We ran r²SCAN+rVV10 on C8H8N2O3 [P-1] and found that its elastic constant (C11) is 25.8 GPa, its elastic constant (C12) is 14.6 GPa, its elastic constant (C13) is 17.6 GPa, its elastic constant (C22) is 22.6 GPa, its elastic constant (C23) is 13.9 GPa and its elastic constant (C33) is 41.0 GPa.

When ScCuSi [P2_1/m] is calculated with r2SCAN, the states at the Fermi level per eV per atom of its element (Sc 3d) is 0.24, the states at the Fermi level per eV per atom of its element (Cu 3d) is 0.033 and the states at the Fermi level per eV per atom of its element (Si 3p) is 0.072.

We ran r²SCAN shifted to the HSE06 gap on GaBF4 [I-42m] and found that its onset of direct absorption at 1 per μm is 6.23 eV, its theoretical onset above band gap is 0.18 eV, its onset of direct absorption at 10 per μm is 6.28 eV, its direct absorption at 589 nm is 0.00 per μm and its efficiency of an ideal solar cell 0.5 μm thick by direct absorption is 0.0 %.

We ran r²SCAN+rVV10 on Y5PSe5 [C2/m] and found that its elastic constant (C46) is 0.0 GPa.

We ran r2SCAN on Au4Ga2Sn [R-3m] and found that its states at the Fermi level per eV per atom of its element (Au 5d) is 0.10, its states at the Fermi level per eV per atom of its element (Ga 4s) is 0.12, its states at the Fermi level per eV per atom of its element (Ga 4p) is 0.39, its states at the Fermi level per eV per atom of its element (Sn 5s) is 0.10 and its states at the Fermi level per eV per atom of its element (Sn 5p) is 0.62.

When SrMgPdAg [R3m] is calculated with r2SCAN, the colour CIELAB (L*) is 84, the colour CIELAB (a*) is -1, the colour CIELAB (b*) is 11 and the colour CIELAB (C*) is 11.

We ran r²SCAN+rVV10 on C15H12Br2O [Cc] and found that its electron mass (at 3° from the normal to the bc plane) is 1.6 m_e, its electron mass (at 3° from c) is 15 m_e and its electron mass (along b) is 17 m_e.

We ran r²SCAN+U on Mn3OF8 [Cc] and found that its shear modulus is 37.1 GPa, its Young's modulus is 84.9 GPa, its Poisson ratio is 0.14, its density is 3.90 g/cm³, its hydrostatic bulk modulus is 34.1 GPa and its universal anisotropy index is 2.2.

When CaBi2SnO6 [R3] is calculated with r2SCAN, the bulk over shear modulus is 3.24, the longitudinal sound speed is 3.82 km/s, the transverse sound speed is 1.79 km/s, the mean sound speed is 2.01 km/s, the Debye temperature is 244 K and the minimum lattice thermal conductivity is 0.68 W/(m K).

We ran HSE06 on LaAu2(SO4)4 [C2/m] and found that its sizes of the largest moments within atomic spheres (Au) is 0.55 μB.

We ran r²SCAN+rVV10 on La2Al2Se [R-3m] and found that its mean Bader charge (La) is 1.48 e, its mean Bader charge (Al) is -0.76 e and its mean Bader charge (Se) is -1.43 e.

We ran r2SCAN on Ni3Ge [P6_3/mmc] and found that its mean Bader charge (Ni) is -0.06 e and its mean Bader charge (Ge) is 0.18 e.

We ran r2SCAN on Cs2HfF6 [P-3m1] and found that its hole mass (in the ab plane) is 23 m_e and its hole mass (along c) is 22 m_e.

When Ba2PdAu3Zn4 [P-4m2] is calculated with r2SCAN, the unscreened plasma energy of free electrons is 4.38 eV, the least unscreened plasma energy over polarisations is 3.30 eV, the lowest plasmon is 19.52 eV, the plasmonic quality −ε1/ε2 at 633 nm is 0.71, the sunlight absorbed by an opaque piece is 33 % and the daylight through a 10 nm film is 29 %.

When EuTiN2 [Pmmn] is calculated with r2SCAN, the field gradient Vzz (Eu) is -4.42 ×10²¹ V/m², the field gradient's asymmetry (Eu) is 0.73, the quadrupole coupling size (Eu) is 96.5 MHz, the highest NQR line (Eu) is 26.7 MHz, the field gradient Vzz (Ti) is -1.98 ×10²¹ V/m² and the field gradient's asymmetry (Ti) is 0.63.

We ran r2SCAN on Cr4SnSe8 [R-3m] and found that its formation energy is -0.68 eV per atom.